First-principles data

| crystal | symmetry | method | remark | result |
|---|---|---|---|---|
| rhombohedral NaAsF6 | - | DFT (LDA) | doubtful: the cell is unstable against strain in DFT | elastic tensor component C44 20.13 GPa; Voigt-Reuss-Hill Poisson ratio ν_VRH 0.346; polycrystalline P-wave velocity 3.888 km s⁻¹; aggregate shear-wave velocity VS 1.888 km s⁻¹; Debye temperature from elastic constants 283.0 K |
| Cd2SSe | R-3m | DFT (PBEsol) | - | elastic tensor component C44 38.31 GPa; Voigt-Reuss-Hill Poisson ratio ν_VRH 0.308; polycrystalline P-wave velocity 4.291 km s⁻¹; aggregate shear-wave velocity VS 2.258 km s⁻¹; Debye temperature from elastic constants 272.7 K |
| rhombohedral Mg2AsBr | R3m | MACE-MPA-0 (machine-learned potential) | - | elastic tensor component C44 5.76 GPa; Voigt-Reuss-Hill Poisson ratio ν_VRH 0.346; polycrystalline P-wave velocity 3.916 km s⁻¹; aggregate shear-wave velocity VS 1.903 km s⁻¹; Debye temperature from elastic constants 206.3 K |
| rhombohedral ordered Si0.5Ge0.5 | R3 | Tersoff (force field) | - | elastic tensor component C44 50.60 GPa |